- La2AlP3 in C2/c: r2SCAN shifted to the HSE06 gap refractive index at 589 nm for light polarized at 28° to a 3.85, refractive index (589 nm, 33° from c) 3.96, refractive index for 589 nm light polarised parallel to the b-axis 4.13
- Bi2Sn6Sr in C2/m, #12: r2SCAN+rVV10 CIELAB lightness 86, colour parameter a* 1, color parameter b* 0.00, CIELAB chroma C* 1
- RuHfI6 in P-31m, #162: r2SCAN+rVV10 density-of-states mass of conduction electrons 2.8 m₀, NC (300 K) 1.2e+20 cm^-3, ΔE to next CB 0.10 eV, mh 7.3 m₀, effective hole mass for density of states calculations 20 m₀, hole effective density of states (Nv) at 300 K 2.3e+21 cm^-3
- Fe2SrNaCl8 in C2/m, #12: r2SCAN+U+rVV10 magnitude of the Sr quadrupole coupling constant 24.1 MHz, Sr NQR frequency ν_NQR (highest line) 3.96 MHz, iron electric field gradient (Vzz) -6.78 ×10²¹ V/m², Fe-site field-gradient asymmetry parameter 0.30
- Nb6YBaCl18 in R3, #146: r2SCAN magnetization 0.018 T
- L12 Tl3La in Pm-3m, #221: r2SCAN R(450 nm) 57 %, R(550 nm) 74 %, R(633 nm) 77 %, R(650 nm) 76 %
- C17H16ClNO2 in P-1, #2: r2SCAN+rVV10 energy separation ΔE to the next valence band 0.01 eV
- Ru4TaHf5 in P4/mmm, #123: r2SCAN unscreened plasma energy of the conduction electrons 4.11 eV, lowest principal unscreened plasma frequency 3.00 eV, energy of the lowest plasmon mode 15.53 eV, solar absorptance αs (opaque) 44 %, light transmittance τv of a 10 nm layer 22 %, spectral extent of optical hyperbolicity 0.00 eV
- IrTlCsF6 in P312, #149: r2SCAN shifted to the HSE06 gap refractive index extrapolated to infinite wavelength 1.60, high-frequency dielectric constant 2.58, index of refraction n for 589 nm light 1.42, long-wavelength birefringence 0.091, optical anisotropy Δn (589 nm) 0.217, threshold energy for direct absorption of 1 per micrometer 1.95 eV
- Sn4GaCu3Sr2 in P-4m2, #115: r2SCAN Im ε_inter at ħω = 3 eV 16, Im ε_inter at ħω = 5 eV 6.1
- KAgClF in P63mc: r2SCAN+rVV10 electron effective mass in the ab plane 0.38 m₀, conduction-band effective mass along c 0.59 m₀
- MoTi2Sc in P4/mmm, #123: r2SCAN unscreened plasma energy of the conduction electrons 3.62 eV, lowest principal unscreened plasma frequency 3.18 eV, energy of the lowest plasmon mode 14.30 eV, solar absorptance αs (opaque) 44 %, light transmittance τv of a 10 nm layer 19 %, spectral extent of optical hyperbolicity 0.00 eV